compound & symmetry & system & functional & remark & result \\
\hline
rhombohedral Mn$_2$MgGeO$_6$ & R3 & - & OFR2 & - & highest spin magnetic moment among all atomic sites 4.278 Bohr magnetons \\
orthorhombic Ni$_2$NbTaSi$_2$ & Pmn2$_1$ & under 4 GPa & DFT (r2SCAN) & - & lattice constant a 3.650 Å; cell length b 6.161 Å; c-axis length 6.988 Å; ρ 9.456 g/cm3; average nearest-neighbor distance ⟨d$_{NN}$⟩ 2.383 Å; shortest Si–neighbor distance in the first coordination shell 2.266 Å \\
WAlO4 & Cmmm & +1.5% biaxial strain in the (001) plane, other dimensions held & optB88-vdW & - & near-Fermi-level density of states (DOS, window half-width ≈ 0.2 eV) 0.210 states/eV per atom \\
orthorhombic Al$_{10}$IrCu & Pmmm & sheared by +6.75% between the [010] and [001] axes & DFT (r2SCAN) & - & average nearest-neighbor distance ⟨d$_{NN}$⟩ 2.657 Å; shortest Cu–neighbor distance in the first coordination shell 2.543 Å; longest Cu–neighbour distance in the first coordination sphere 2.843 Å \\
epsilon1-Cu3Ge & Pmmn & - & mBEEF & - & near-Fermi-level density of states (DOS, window half-width ≈ 0.4 eV) 0.256 states/eV per atom \\
tetragonal TiZr$_3$Ca$_4$O$_{12}$ & P4/mmm & under 2 GPa & AM05 & - & electron effective mass 0.69 m0 \\
orthorhombic CuSc$_2$S & Cmcm & - & SCAN+rVV10 & - & calculated energy gap 0.00 eV \\
triclinic Y$_2$SrBaO$_5$ & P$\bar{1}$ & under biaxial strain of -0.75% in the (001) plane & DFT (r2SCAN) & - & longest Y–neighbour distance in the first coordination sphere 2.428 Å; out-of-plane strain normal to (001) 0.735 % \\
Nb2Ru & I4/mmm & - & AM05 & - & near-Fermi-level density of states (DOS, window half-width ≈ 0.2 eV) 0.940 states/eV per atom; ⟨v$_F$⟩ 3.896 10⁵ m/s \\
orthorhombic MoNb$_2$O$_8$ & Cmm2 & under biaxial strain of +3% in the (001) plane & hybrid DFT (HSE06) & - & mean atomic volume 14.5 Å³/atom \\
monoclinic In$_2$Ni$_4$Au$_3$ & C2/m & under biaxial strain of +2% in the (001) plane & DFT (r2SCAN) & - & mean atomic volume 15.1 Å³/atom \\
tetragonal HgCd$_4$O$_5$ & I4/m & - & DFT (LDA) & doubtful: it includes the strain energy of another functional's geometry & formation energy per atom -1.22 eV/atom \\